Simulation summary

Within LDA (VWN), ClLa2N (R-3m, No. 166) (on the lattice of La2CCl) is found to have a calculated bandgap energy of 0.00 eV.
Within HSE, BaP2S8Ti (P-3, No. 147) is found to have a calculated bandgap energy of 1.56 eV.
Within GW (G0W0@HSE06), intermetallic LiHfPtAl (F-43m, No. 216) is found to have a calculated bandgap energy of 1.96 eV.
Within HSE, PdNiGe (P4/nmm) (+1% uniaxial strain along [001]) is found to have a calculated bandgap energy of 0.00 eV.
Cu2ZnSnSe2S2 (Fmm2) (1 + 1 superlattice) was studied in HISS, where its calculated bandgap energy equals 1.26 eV.
Within HSE, Ru2O3 (C2/c) is found to have a calculated bandgap energy of 0.00 eV.
Within r²SCAN, In4PSb3 (R3m, No. 160) (on the lattice of Ga4PSb3) is found to have a calculated bandgap energy of 0.00 eV.
Within HSE06+D3(BJ), InGa7Se6S2 (P3m1) (at 2 GPa) is found to have a calculated bandgap energy of 1.73 eV.